{"compound": "gas-phase dissociative electron attachment e⁻ + SiF(NHMe) → Si(NHMe)⁻ + F", "method": "B2GP-PLYP-D3(BJ)//ωB97X-D3(BJ)", "remark": "not checked against measurements; a ground state's spin is unsure", "thermodynamic energy threshold E_thr at 0 K [eV]": 6.28}
{"compound": "W(CO)4(NH3)⁻ + CO⁺ ion-pair channel of gas-phase W(CO)5(NH3) under electron impact", "method": "PBE0-D3(BJ)//ωB97X-D3(BJ)", "remark": "not checked against measurements", "thermodynamic energy threshold E_thr at 0 K [eV]": 14.57}
{"compound": "gas-phase dissociative electron attachment e⁻ + Zn(iBu) → Zn + iBu⁻", "method": "B2GP-PLYP-D3(BJ)//ωB97X-D3(BJ)", "remark": "not checked against measurements", "thermodynamic energy threshold E_thr at 0 K [eV]": 0.54}
{"compound": "electron-impact cracking of SnHCl gas to SnCl⁺ + H + 2e⁻", "method": "r2SCAN-D4//ωB97X-D3(BJ)", "remark": "not checked against measurements", "thermodynamic energy threshold E_thr at 0 K [eV]": 9.70}
{"compound": "gas-phase dissociative electron attachment e⁻ + WEtF5 → WF5⁻ + C2H5", "method": "ωB97M-V//ωB97X-D3(BJ)", "remark": "not checked against measurements", "thermodynamic energy threshold E_thr at 0 K [eV]": -0.50}
{"compound": "gas-phase dissociative ionization e⁻ + AlH2(OEt) → AlH(OEt) + H⁺ + 2 e⁻", "method": "ωB97M-V//ωB97X-D3(BJ)", "remark": "not checked against measurements", "thermodynamic energy threshold E_thr at 0 K [eV]": 17.10}
{"compound": "gas-phase dissociative ionization e⁻ + GaH(NMe3) → GaH⁺ + NMe3 + 2 e⁻", "method": "B2GP-PLYP-D3(BJ)//ωB97X-D3(BJ)", "remark": "not checked against measurements", "thermodynamic energy threshold E_thr at 0 K [eV]": 9.01}
{"compound": "dissociative attachment process e + BCl(NH3) → Cl⁻ + B(NH3) in the gas phase", "method": "ωB97M-V//ωB97X-D3(BJ)", "remark": "not checked against measurements", "thermodynamic energy threshold E_thr at 0 K [eV]": 1.42}
{"compound": "gas-phase dissociative ionization e⁻ + SnCl3(NHtBu) → SnCl2(NHtBu)⁺ + Cl + 2 e⁻", "method": "r2SCAN-D4//ωB97X-D3(BJ)", "remark": "not checked against measurements", "thermodynamic energy threshold E_thr at 0 K [eV]": 11.22}
{"compound": "gas-phase dissociative ionization e⁻ + BBr3(OMe2) → BBr2(OMe2) + Br⁺ + 2 e⁻", "method": "CCSD(T)//ωB97X-D3(BJ)", "remark": "not checked against measurements", "thermodynamic energy threshold E_thr at 0 K [eV]": 15.72}
{"compound": "Cl-loss channel forming MoF3Cl2⁻ in DEA to gaseous MoF3Cl3", "method": "PBE0-D3(BJ)//ωB97X-D3(BJ)", "remark": "not checked against measurements", "thermodynamic energy threshold E_thr at 0 K [eV]": -1.95}
{"compound": "Cl-loss channel forming SiOBr⁻ in DEA to gaseous SiOClBr", "method": "ωB97M-V//ωB97X-D3(BJ)", "remark": "not checked against measurements", "thermodynamic energy threshold E_thr at 0 K [eV]": 0.95}
{"compound": "the gas-phase ion-pair formation e⁻ + TaO(NH2) → TaO⁺ + NH2⁻ + e⁻", "method": "CCSD(T)//ωB97X-D3(BJ)", "remark": "not checked against measurements", "thermodynamic energy threshold E_thr at 0 K [eV]": 11.32}
{"compound": "gas-phase dissociative ionization e⁻ + SiF2(SMe) → SiF(SMe)⁺ + F + 2 e⁻", "method": "B2GP-PLYP-D3(BJ)//ωB97X-D3(BJ)", "remark": "not checked against measurements", "thermodynamic energy threshold E_thr at 0 K [eV]": 13.55}
{"compound": "gas-phase ion-pair formation e⁻ + SiMe3I → SiMe2I⁺ + CH3⁻ + e⁻", "method": "B2GP-PLYP-D3(BJ)//ωB97X-D3(BJ)", "remark": "not checked against measurements", "thermodynamic energy threshold E_thr at 0 K [eV]": 10.41}
{"compound": "gas-phase dissociative ionization e⁻ + InHMeCl → InHCl + CH3⁺ + 2 e⁻", "method": "PBE0-D3(BJ)//ωB97X-D3(BJ)", "remark": "not checked against measurements", "thermodynamic energy threshold E_thr at 0 K [eV]": 12.59}
{"compound": "gas-phase dissociative electron attachment e⁻ + Pd(allyl)H → PdH⁻ + allyl", "method": "ωB97M-V//ωB97X-D3(BJ)", "remark": "not checked against measurements", "thermodynamic energy threshold E_thr at 0 K [eV]": 0.99}
{"compound": "gas-phase dissociative ionization e⁻ + TeH(OSiMe3) → Te(OSiMe3)⁺ + H + 2 e⁻", "method": "CCSD(T)//ωB97X-D3(BJ)", "remark": "not checked against measurements", "thermodynamic energy threshold E_thr at 0 K [eV]": 10.51}
{"compound": "gas-phase electron-impact dissociative ionization OsBr2 + e⁻ → Br⁺ + OsBr + 2e⁻", "method": "r2SCAN-D4//ωB97X-D3(BJ)", "remark": "not checked against measurements; includes a large, rough spin-orbit shift", "thermodynamic energy threshold E_thr at 0 K [eV]": 15.24}
{"compound": "gas-phase electron-impact dissociative ionization MoH2F + e⁻ → H⁺ + MoHF + 2e⁻", "method": "PBE0-D3(BJ)//ωB97X-D3(BJ)", "remark": "not checked against measurements", "thermodynamic energy threshold E_thr at 0 K [eV]": 16.11}
{"compound": "gas-phase ion-pair formation e⁻ + SiHEt2 → SiHEt⁻ + C2H5⁺ + e⁻", "method": "r2SCAN-D4//ωB97X-D3(BJ)", "remark": "not checked against measurements", "thermodynamic energy threshold E_thr at 0 K [eV]": 9.90}
{"compound": "gas-phase dissociative electron attachment e⁻ + TaF5(SMe2) → TaF4(SMe2)⁻ (as loosely held pieces) + F", "method": "r2SCAN-D4//ωB97X-D3(BJ)", "remark": "not checked against measurements", "thermodynamic energy threshold E_thr at 0 K [eV]": 5.13}
{"compound": "dissociative attachment process e + ZrBr3 → Br⁻ + ZrBr2 in the gas phase", "method": "ωB97M-V//ωB97X-D3(BJ)", "remark": "not checked against measurements", "thermodynamic energy threshold E_thr at 0 K [eV]": 1.25}
{"compound": "gas-phase electron-impact dissociative ionization Ru(NH3) + e⁻ → NH3⁺ + Ru + 2e⁻", "method": "r2SCAN-D4//ωB97X-D3(BJ)", "remark": "not checked against measurements; a ground state's spin is unsure; an atom's spin-orbit lowering may be too small", "thermodynamic energy threshold E_thr at 0 K [eV]": 10.38}